Calculated properties

Formula	Space group	System	Method	Remark	Result
Rb3BrI2	P-3m1	-	HSE06	-	formation energy -1.78 eV/atom
Al3PtWTi	Amm2	-	PBEsol+DMFT	-	computed bandgap 0.00 eV
CoFe2Ge	P4/mmm	-	r2SCAN	-	N(E) within ~0.2 eV of EF 0.633 states/eV per atom; mean Fermi velocity ⟨vF⟩ 4.284 10⁵ m/s; spin polarization ratio near the Fermi energy -45.94 %; maximum local spin moment 2.899 μB
Sc6BiAs2Se3	C2/m	-	BEEF-vdW	-	N(E) within ~0.4 eV of EF 0.509 states/eV per atom
CdFr2Te2	Ibam	on the lattice of Fr2ZnTe2	DD-PBE0	-	computed smallest direct gap 3.033 eV
Zn4Mg2S2TeSe3	C2	-	r2SCAN	-	average high-frequency dielectric constant 5.586; long-wavelength index of refraction (isotropic average) 2.364
TaLaO4	I4_1/a	-	r2SCAN	-	a-axis length 5.408 angstrom; c 11.61 angstrom; volumetric mass density 7.511 g/cc; mean nearest-neighbour distance 1.976 angstrom
TiAuIn	F-43m	-	evGW@r2SCAN	-	computed smallest direct gap 1.498 eV
GaCuC4N4	P-43m	-0.75% uniaxial strain along [111]	r2SCAN	-	energy difference ΔE with respect to the unstrained lattice 0.055 meV atom⁻¹; applied uniaxial stress (σ > 0 for tension) -0.118 GPa
ZnCuLa2	Pmm2	-	PET-OMat-S (machine-learned potential)	-	mean atomic volume 25.2 Å^3/atom
CaNaP	P4/nmm	-	PBEsol	-	elastic stiffness c33 86.50 GPa; elastic stiffness c44 32.62 GPa; Poisson's ratio (Hill) 0.208; polycrystalline longitudinal sound velocity 6.105 km/s; transverse elastic wave velocity in the polycrystal 3.705 km/s; Debye temperature derived from elastic moduli 431.7 K
TiHf2GeC4	P3m1	-	HSE06	-	computed bandgap 1.67 eV
InIrHfMg	F-43m	-	HSE06	-	formation energy -0.59 eV/atom
Al5TaTi2	Pmm2	-	MACE-MPA-0 (machine-learned potential)	without LO-TO splitting	maximum zone-center phonon frequency (no LO-TO splitting) 345 cm-1
V2HfSrO8	C2/m	-0.75% uniaxial strain along [001]	r2SCAN	-	first-shell O bond distance (max.) 1.753 angstrom; mean ε_trans 0.218 %
NiAs-type NbS	P63/mmc	-3% biaxial strain in the (10-10) plane	HSE06	-	lowest zone-centre optic mode frequency (negative when imaginary) 160.7 cm-1